Calculated properties

a-GaZnO (Ga:Zn = 1:1), Ga atom (bonded to 4 O at 1.78 to 1.89 Å) (the higher in coupling of 2 such), quenched structure 4, no defects / r2SCAN meta-GGA (remark: such values missed their lab check; a learned potential made the glass; the sign means little, as η is near 1) / ⁷¹Ga quadrupolar coupling constant C_Q 18.0 MHz / ηQ 0.93
amorphous In-Ga oxide (In:Ga = 1:5), Ga atom (bonded to 4 O; 3.19 Å from the defect) at an O vacancy holding one H (charge -1; as H on metal; the missing O was bonded to 4 Ga; nearest metals Ga at 1.4 Å, Ga at 1.8 Å, Ga at 2.3 Å, Ga at 2.5 Å and Ga at 3.3 Å) / HSE06 on r2SCAN geometries (remark: such values missed their lab check; a learned potential made the glass; it may ionize in a larger cell; metals trap two of the electrons, and in HSE06 such forms are almost never as stable as charge +1) / ⁷¹Ga quadrupolar coupling constant C_Q 21.2 MHz
amorphous In-Ga-Zn-O (In:Ga:Zn = 1:4:1), Ga atom (bonded to 4 O; 3.25 Å from the defect) at interstitial H (charge +1; as a hydroxyl; nearest metals Ga at 2.4 Å, Zn at 2.5 Å, Ga at 3.1 Å, Ga at 3.2 Å and Ga at 3.3 Å) / HSE06 on r2SCAN geometries (remark: such values missed their lab check; a learned potential made the glass; includes a lasting rearrangement of the glass; the sign means little, as η is near 1) / ⁷¹Ga quadrupolar coupling constant C_Q -10.9 MHz
amorphous Ga-Zn oxide (Ga:Zn = 2:1), Ga atom (bonded to 4 O; 3.80 Å from the defect) at interstitial H (charge -1; as H on metal; nearest metals Zn at 1.6 Å, Ga at 1.9 Å, Ga at 2.9 Å, Ga at 2.9 Å and Ga at 3.0 Å) / LAK on r2SCAN geometries (remark: such values missed their lab check; a learned potential made the glass; usually not the lowest form at this charge) / ⁷¹Ga quadrupolar coupling constant C_Q 17.7 MHz
amorphous In-Ga oxide (In:Ga = 1:2), Ga atom (bonded to 5 O at 1.91 to 2.13 Å), defect-free, quenched sample 7 / HSE06 on r2SCAN geometries (remark: such values missed their lab check; a learned potential made the glass; the sign means little, as η is near 1) / ⁷¹Ga quadrupolar coupling constant C_Q 16.3 MHz
a-GaZnO (Ga:Zn = 5:1), Ga atom (bonded to 4 O; 3.80 Å from the defect) at an O vacancy holding one H (charge -1; as H on metal; the missing O was bonded to 2 Ga and 1 Zn; nearest metals Ga at 1.4 Å, Ga at 1.8 Å, Zn at 2.8 Å, Ga at 3.2 Å and Ga at 3.3 Å) / HSE06 on r2SCAN geometries (remark: such values missed their lab check; a learned potential made the glass; metals trap two of the electrons) / ⁷¹Ga quadrupolar coupling constant C_Q 19.8 MHz
Ga2O3 in the amorphous state, Ga atom (bonded to 5 O; 3.89 Å from the defect) at interstitial H (charge -1; as H on metal; nearest metals Ga at 1.5 Å, Ga at 2.5 Å, Ga at 2.8 Å, Ga at 3.2 Å and Ga at 3.4 Å) / LAK on r2SCAN geometries (remark: such values missed their lab check; a learned potential made the glass; usually not the lowest form at this charge) / ⁷¹Ga quadrupolar coupling constant C_Q -22.4 MHz